- ordered Zr4Mo0.5W0.5Ge3 (I-42m, #121): LDA average DOS within approximately ±0.4 eV of the Fermi level 0.632 states/eV per atom
- HfTiAl2 (P4/mmm), neutral Al-on-Ti antisite, 32-atom cell: HISS average DOS within approximately ±0.4 eV of the Fermi level 0.411 states/eV per atom